{"formula": "ordered Cs₁.₅Rb₀.₅HfO₃", "sg": "Ama2", "xc": "r2SCAN meta-GGA", "magnetization M [μ_B/atom]": 0.00}
{"formula": "O₁₃Ti₄V₂", "sg": "C2/c", "xc": "r²SCAN+rVV10", "magnetization M [μ_B/atom]": 0.00}
{"formula": "Mo₂NRe₂", "sg": "R3̄m", "xc": "r²SCAN+rVV10", "magnetization M [μ_B/atom]": 0.00}
{"formula": "BiNb₃", "sg": "Pm3̄n", "xc": "r²SCAN+rVV10", "magnetization M [μ_B/atom]": 0.00}
{"formula": "L12-ordered AgAu₃", "xc": "r2SCAN meta-GGA", "magnetization M [μ_B/atom]": 0.00}
{"formula": "BeMg₂O₁₁Ta₆", "sg": "P3m1", "xc": "r2SCAN meta-GGA", "magnetization M [μ_B/atom]": 0.00}
{"formula": "Fe₃GaMn", "sg": "P2₁/m", "xc": "r2SCAN meta-GGA", "magnetization M [μ_B/atom]": 2.22}
{"formula": "H₅Hf₄N", "sg": "R3̄m", "xc": "r2SCAN meta-GGA", "magnetization M [μ_B/atom]": 0.00}
{"formula": "Fe₈S₁₀Tl₅", "sg": "I4/m", "xc": "r2SCAN meta-GGA", "remark": "the magnetic order is undecided", "magnetization M [μ_B/atom]": 0.04}
{"formula": "ordered K₀.₅Na₀.₅AlSb₄", "sg": "Pmn2₁", "xc": "r²SCAN+rVV10", "magnetization M [μ_B/atom]": 0.00}
{"formula": "magnesium aluminate (MgAl₂O₄)", "sg": "R3̄", "xc": "r2SCAN meta-GGA", "magnetization M [μ_B/atom]": 0.00}
{"formula": "GaGeInNi₃", "sg": "P6̄m2", "xc": "r2SCAN meta-GGA", "magnetization M [μ_B/atom]": 0.00}